crystal & space group & case & functional & remark & result & experiment \\
\hline
Au₂Ag₆Te₃Se & R3 & - & r²SCAN & - & hole effective mass (harmonic mean over directions) 0.875 m0; frequency of the highest optical mode at Γ in the computed cell 200.6 1/cm; energy relative to the composition-weighted average of Ag₃AuSe₂ and Ag₃AuTe₂ in their R32 forms 0.724 meV/atom & - \\
gamma-InSe & R3m & (0001) in-plane biaxial strain of -1% & r2SCAN+D3(BJ) & - & calculated bandgap energy 1.02 eV & unstrained InSe (γ, R3m): band gap 1.25 eV (single crystal, 298 K, PL peak energy, exfoliated multilayer flake about 20 nm thick, photoluminescence) \\
orthorhombic tridymite (SiO₂) & C222₁ & at 1.5 GPa & RS-DDH & - & calculated bandgap energy 10.23 eV & SiO2 (amorphous) at ambient pressure: band gap 9.1 eV \\
CTiV & P3̄m1 & (4,4) superlattice & GGA-PBEsol & - & formation energy -0.58 eV per atom & - \\
Al₂GaP₃ & Immm & - & GGA-PBEsol & - & incompressibility 104 GPa & - \\
PbGeSnSSe₂ & Amm2 & - & r²SCAN & - & average distance from Ge to its 6 nearest neighbors 2.941 Å & - \\
GaCuZr & F4̄3m & - & PET-OMat-S (machine-learned potential) & - & longitudinal sound velocity vl (polycrystalline) 5.229 km/s; polycrystalline transverse sound velocity 2.928 km/s; θD from the mean sound velocity 370.8 K & - \\
AlInSb₂ & R3m & - & GGA-PBEsol & - & lowest zone-centre optic mode frequency (negative when imaginary) 28.92 1/cm & - \\
Ge₆SiO₈ & F4̄3m & - & SCAN & doubtful: it includes the strain energy of another functional's geometry & formation energy -1.58 eV per atom & - \\
IrCsTe₂ & R3̄m & - & r2SCAN+D3(BJ)-ATM & - & lowest zone-centre optic mode frequency (negative when imaginary) 52.18 1/cm & - \\
RuW & Cmmm & - & HSE & - & average DOS within approximately ±0.2 eV of the Fermi level 0.309 states/eV per atom; mean Fermi velocity ⟨vF⟩ 6.048 10⁵ m/s & - \\
Al₂NiAg₃La₂ & P3m1 & - & PET-OMat-S (machine-learned potential) & - & incompressibility 70 GPa & - \\
ZrHfO₄ & Pc & - & r²SCAN & - & calculated bandgap energy 4.47 eV & - \\
CuLuGe & P6₃mc & - & GGA-PBEsol & - & formation energy -0.69 eV per atom & - \\
SiSe₂ & I4̄2d & - & HSE06+BSE & - & binding energy of the lowest zero-momentum exciton 0.283 eV; energy of the first bright exciton 3.233 eV; BSE refractive index at 589 nm 2.713 & - \\
SmBi2O4Br & P4/mmm & - & HSE & - & average DOS within approximately ±0.2 eV of the Fermi level 0.301 states/eV per atom; spin polarisation near the Fermi level 100 %; maximum site-projected spin moment 4.980 Bohr magnetons & - \\